tetragonal Rh1 Ru1 Sc1 Si2 [I-4m2] was studied in r2SCAN meta-GGA (remark: metallic, and in good metals electrons carry most of the heat), where its bulk over shear modulus equals 2.03, its longitudinal sound speed equals 6.70 km/s, its transverse sound speed equals 3.65 km/s, its mean sound speed equals 4.07 km/s, its Debye temperature equals 486 K and its minimum lattice thermal conductivity equals 1.3 W/(m K).
Within r2SCAN+U, orthorhombic Mg3 Mn2 O8 [Cmce] is found to have a bulk over shear modulus of 1.77, a longitudinal sound speed of 7.61 km/s, a transverse sound speed of 4.32 km/s, a mean sound speed of 4.80 km/s, a Debye temperature of 647 K and a minimum lattice thermal conductivity of 1.9 W/(m K).
monoclinic Co2 Er3 Ge4 [C2/m] was studied in r2SCAN meta-GGA (remark: metallic, and in good metals electrons carry most of the heat), where its bulk over shear modulus equals 1.66, its longitudinal sound speed equals 4.49 km/s, its transverse sound speed equals 2.60 km/s, its mean sound speed equals 2.88 km/s, its Debye temperature equals 326 K and its minimum lattice thermal conductivity equals 0.78 W/(m K).
tetragonal Mn2 Nd1 Si2 [I4/mmm] was studied in r2SCAN meta-GGA (remark: metallic, and in good metals electrons carry most of the heat), where its bulk over shear modulus equals 1.32, its longitudinal sound speed equals 5.63 km/s, its transverse sound speed equals 3.46 km/s, its mean sound speed equals 3.81 km/s, its Debye temperature equals 435 K and its minimum lattice thermal conductivity equals 1.0 W/(m K).
Within r2SCAN meta-GGA, hexagonal Cu1 Ni6 Sn1 [P-6m2] (remark: metallic, and in good metals electrons carry most of the heat) is found to have a bulk over shear modulus of 2.73, a longitudinal sound speed of 5.42 km/s, a transverse sound speed of 2.69 km/s, a mean sound speed of 3.02 km/s, a Debye temperature of 396 K and a minimum lattice thermal conductivity of 1.2 W/(m K).
Within r2SCAN meta-GGA, tetragonal Cu1 La2 Ni4 Si3 [P-4m2] (remark: metallic, and in good metals electrons carry most of the heat) is found to have a bulk over shear modulus of 2.85, a longitudinal sound speed of 5.25 km/s, a transverse sound speed of 2.57 km/s, a mean sound speed of 2.89 km/s, a Debye temperature of 340 K and a minimum lattice thermal conductivity of 0.91 W/(m K).
Within r2SCAN meta-GGA, tetragonal Ir2 Mn1 Mo1 [P4/mmm] (remark: metallic, and in good metals electrons carry most of the heat) is found to have a bulk over shear modulus of 1.59, a longitudinal sound speed of 5.51 km/s, a transverse sound speed of 3.22 km/s, a mean sound speed of 3.57 km/s, a Debye temperature of 440 K and a minimum lattice thermal conductivity of 1.1 W/(m K).
trigonal Al2 C1 N1 Zr4 [P-3m1] was studied in r2SCAN meta-GGA (remark: metallic, and in good metals electrons carry most of the heat), where its bulk over shear modulus equals 1.42, its longitudinal sound speed equals 7.03 km/s, its transverse sound speed equals 4.23 km/s, its mean sound speed equals 4.68 km/s, its Debye temperature equals 543 K and its minimum lattice thermal conductivity equals 1.3 W/(m K).
Within r2SCAN meta-GGA, hexagonal Cs2 Ge3 O9 Ti1 [P63/m] is found to have a bulk over shear modulus of 1.55, a longitudinal sound speed of 5.27 km/s, a transverse sound speed of 3.10 km/s, a mean sound speed of 3.44 km/s, a Debye temperature of 409 K and a minimum lattice thermal conductivity of 1.0 W/(m K).
Within r2SCAN meta-GGA, trigonal Al2 Rh3 Sc1 [P-3m1] (remark: metallic, and in good metals electrons carry most of the heat) is found to have a bulk over shear modulus of 1.89, a longitudinal sound speed of 6.39 km/s, a transverse sound speed of 3.56 km/s, a mean sound speed of 3.96 km/s, a Debye temperature of 486 K and a minimum lattice thermal conductivity of 1.3 W/(m K).
tetragonal B2 Fe1 Mn1 Y1 [I-4m2] was studied in r2SCAN meta-GGA (remark: metallic, and in good metals electrons carry most of the heat), where its bulk over shear modulus equals 1.35, its longitudinal sound speed equals 6.48 km/s, its transverse sound speed equals 3.95 km/s, its mean sound speed equals 4.37 km/s, its Debye temperature equals 563 K and its minimum lattice thermal conductivity equals 1.5 W/(m K).
LaAg8Te6 [R-3] was studied in r2SCAN+rVV10 (remark: metallic, and in good metals electrons carry most of the heat), where its bulk over shear modulus equals 2.60, its longitudinal sound speed equals 2.59 km/s, its transverse sound speed equals 1.31 km/s, its mean sound speed equals 1.47 km/s, its Debye temperature equals 147 K and its minimum lattice thermal conductivity equals 0.33 W/(m K).